Calculated properties

1. (000-1) surface of InN, hydrogen-terminated away from the reaction site, reaction C2H5* + H* → C2H6(g) (recombinative desorption) at two neighbouring top atoms (N-C2H5 and N-H), H-covered to 0.75 monolayer, 1.30 nm² periodic surface cell: rev-vdW-DF2//r2SCAN+rVV10 (remark: not checked against measurements) reaction energy (to the separated products) 3.85 eV
2. SiH3SiH2 adsorbed on Si-terminated CoSi2(111) precovered with 2.7 Me-amd per nm², 1.49 nm² cell, Me-amd: N,N'-dimethylacetamidinate: rev-vdW-DF2 (remark: the layer rearranges into a higher form than its reference, and a lower one may exist; the layer has a lower arrangement that the search missed) shortest bond from adsorbate Si to surface Co 2.32 Å, shortest bond from adsorbate Si to surface Si 2.55 Å, longest Si-H bond length within the adsorbate 1.52 Å, Si-Si bond length within the adsorbate 2.37 Å
3. gaseous AlMe2(hmds)⁺, doublet, cation of: (bis(trimethylsilyl)amido)dimethylaluminium: ωB97X-D3(BJ) zero-point energy 8.206 eV
4. fcc Cu bicrystal with substitutional Mn at its Σ5 (210)[001] symmetric tilt boundary, one manganese atom for every 0.14 nm² of grain boundary, elongated normal to it at 0 K with transverse dimensions constrained, 30-site bicrystal of least width 3.6 Å, boundaries separated by 12 Å, strain based on the clean bicrystal's length, positive values tensile: RPBE normal stress (at 18% strain) 14.3 GPa, normal stress (at 21% strain) 15.0 GPa, normal stress (at 22.5% strain) 15.0 GPa
5. zinc-blende GaAs (F-43m), N on As's site next to Sn on Ga's site, charge 0, spin 1/2, about C3v symmetry, nucleus: Sn with 1 N at 2.37 Å and 3 As at 2.67 to 2.68 Å, part of the defect, 2.37 Å from the atom with the most spin: HSE06 (remark: the isotropic part lacks core polarization) isotropic ¹¹⁹Sn hyperfine coupling a -8541 MHz, axial ¹¹⁹Sn hyperfine coupling b (A∥ = a + 2b) -27.5 MHz
6. interstitial H in a-InGaZnO4 cooled at a rate of 270 K ps⁻¹, 168-atom supercell, sample 7: HISS + transition-state theory with r2SCAN prefactors (remark: a learned potential made the glass; the activation energy is too high, to judge by measurements) log10 of the diffusivity's Arrhenius prefactor in cm²/s (charge +1, 100 to 400 °C) -0.5
7. ordered AlSb0.5As0.5 (#115), K incorporated on the Al sublattice (K_Al), alloy with an ordered atomic arrangement: HSE06 (remark: a further charge may be stable) highest stable charge 1 e, lowest stable charge -2 e
8. trinickel aluminide (Ni3Al) (#221), V_Ni–P complex, relative to the vacancy-free host, P adjacent to 8 Ni and 4 Al, PH3 as P source and H2 as by-product, pure Ni as reservoir for the removed Ni: PBEsol on rescaled r2SCAN geometries (remark: not checked against measurements; run without spin, though r2SCAN would give the crystal moments) solution energy (without zero-point energy) -1.33 eV, solution energy (with zero-point energy from r2SCAN) -1.51 eV
9. H at an interstitial site in amorphous In-Ge oxide (In:Ge = 5:1 at. ratio), N = 155 atoms, sample 6, EF − E_CBM = 0, with respect to ½H2: HISS (remark: a learned potential made the glass; not checked against measurements; includes a lasting rearrangement of the glass) formation energy at the most stable site (charge -1, as a hydroxyl beside two trapped electrons) 0.60 eV
10. Ga-Zn-O in the amorphous phase (Ga:Zn at. ratio 5:1), O atom (bonded to 3 Ga; 3.77 Å from the defect) at an O vacancy holding one H (charge +1; as H on metal; the missing O was bonded to 3 Ga; nearest metals Ga at 1.9 Å, Ga at 2.0 Å, Ga at 2.3 Å, Ga at 3.4 Å and Ga at 3.4 Å): LAK on r2SCAN geometries (remark: such values missed their lab check; a learned potential made the glass) quadrupole coupling C_Q of ¹⁷O 5.74 MHz
11. boron nitride (BN) (#216), primary N recoil, one 56.3 eV recoil event along [0.32 -0.48 1] in a 184-atom cell at 0 K, 4-fold coordinated by B, launched 26° from the vector to a bonded neighbour, initial line of flight passing 0.6 Å from the N atom 4.4 Å ahead: r2SCAN molecular dynamics potential energy over the perfect crystal's (at 2.43 fs) 11.80 eV, potential energy over the perfect crystal's (at 3.7 fs) 21.25 eV, potential energy over the perfect crystal's (at 5.16 fs) 18.37 eV, potential energy over the perfect crystal's (at 8.13 fs) 22.38 eV, potential energy over the perfect crystal's (at 11.37 fs) 30.69 eV, potential energy over the perfect crystal's (at 17.13 fs) 35.21 eV
12. gaseous NHiPr, name: isopropylaminyl radical: binary-encounter-Bethe (BEB) theory on G0W0 levels//ωB97X-D3(BJ) (remark: this method missed its lab check) peak total electron-impact ionization cross section 11.0 Å²